LaScHfPt2 (F222, No. 22) was studied in GGA-PBEsol, where its mean atomic volume equals 22.3 Å³/atom.